According to optB88-vdW//rev-vdW-DF2, the surface reaction CH₃CCH* → CH₂CCH* + H* on the Si-terminated IrSi(011) surface (axes b < a < c) (remark: not checked against measurements) has a reaction energy (each species adsorbed separately) of 0.62 eV.

At the rev-vdW-DF2 level, the reaction Al(C2H5)3* → Al(C2H5)2* + C2H5* on Al-terminated RuAl(100) precovered with 4.7 C2H5 per nm² (1.07 nm² cell) (remark: the barrier may be too high, as the path starts above the reactants' lowest state; the layer rearranges into a higher form than its reference, and a lower one may exist) shows a Al-C distance in the transition state (breaking bond) of 2.58 Å, a magnitude of the transition state's imaginary frequency (rigid slab) of 61 cm-1, a net Bader charge on the adsorbate in the transition state of -0.78 e and a zero-point correction to the forward barrier of 0.03 eV.

According to HSE06-D3//r2SCAN+rVV10, AlCl3 adsorbed on AlN(0001), with NH2 on three in four of the top Al atoms and NH3 on the rest (coverage 1.00 per nm², intact) (remark: not checked against measurements; the slab has an unscreened polarization field; counts from the monomer, though the vapour can be largely dimers) has an adsorption energy (negative if bound) of -2.76 eV.

At the harmonic transition-state theory on rev-vdW-DF2 level, the reaction Ru(EtCp)* + O* → Ru(cyclo[C(CHCH3)CHCHCHCH])* + OH* on Ru(0001) (remark: this method missed its lab check on barriers; the barrier may be too low, as DFT didn't follow the whole path) shows a log10 of the forward rate constant in s⁻¹ (200 °C, per site at unit coverages) of -1.7, a log10 of the forward rate constant in s⁻¹ (300 °C, per site at unit coverages) of 0.9, a log10 of the forward rate constant in s⁻¹ (400 °C, per site at unit coverages) of 2.6 and a log10 of the backward rate constant in s⁻¹ (300 °C, per site at unit coverages) of 5.9.